We ran r2SCAN meta-GGA on Ir₅RhSi₄ [No. 12] (+3.6% isotropic strain within the (001) plane) and found that its lowest optical-branch frequency at the BZ center (negative for an imaginary mode) is 55.85 1/cm.
When HfZr₂TaN₄ [No. 10] is calculated with PET-OMat-S (machine-learned potential), the lowest optical-branch frequency at the BZ center (negative for an imaginary mode) is 80.70 1/cm.
We ran r2SCAN meta-GGA on 10H-ZnS and found that its lowest optical-branch frequency at the BZ center (negative for an imaginary mode) is 27.91 1/cm, its orientationally averaged electronic relative permittivity ε_r,∞ is 5.422, its long-wavelength index of refraction (isotropic average) is 2.329 and its refractive index difference n_e − n_o is 0.004. Experimentally, ZnS (phase not stated) has an electronic permittivity of 5 and a refractive index of 2.4 (at 532 nm). Experimentally, ZnS (wurtzite, P63mc) has a size of the birefringence of 0.02.
We ran DFT (PBEsol) on VSb2 [I4/mcm] (-3% biaxial strain in the (110) plane) and found that its lowest optical-branch frequency at the BZ center (negative for an imaginary mode) is 110.2 1/cm.
We ran r2SCAN meta-GGA on HfZrO₄ [No. 115] (at 5 GPa) and found that its lowest optical-branch frequency at the BZ center (negative for an imaginary mode) is 110.3 1/cm, its average lattice thermal conductivity at 300 K is 5.470 W m⁻¹ K⁻¹, its lattice thermal conductivity perpendicular to the c axis at 300 K is 5.997 W m⁻¹ K⁻¹, its κ_L along the c axis at 300 K is 4.415 W m⁻¹ K⁻¹ and its average κ_L at 300 K (isotopically pure) is 5.480 W m⁻¹ K⁻¹.
We ran DFT (PBEsol) on In6WO12 [R-3] (+1.5% biaxial strain in the (0001) plane) and found that its lowest optical-branch frequency at the BZ center (negative for an imaginary mode) is 80.67 1/cm, its orientationally averaged electronic relative permittivity ε_r,∞ is 5.506, its long-wavelength index of refraction (isotropic average) is 2.346 and its refractive index difference n_e − n_o is -0.067.
We ran r2SCAN meta-GGA on BaAl₂S₂Se₂ [No. 66] and found that its lowest optical-branch frequency at the BZ center (negative for an imaginary mode) is 35.71 1/cm, its average lattice thermal conductivity at 300 K is 2.544 W m⁻¹ K⁻¹ and its average κ_L at 300 K (isotopically pure) is 2.576 W m⁻¹ K⁻¹.
We ran r2SCAN meta-GGA on Mg₂Cu₃S₄Te [No. 160] and found that its lowest optical-branch frequency at the BZ center (negative for an imaginary mode) is 17.47 1/cm.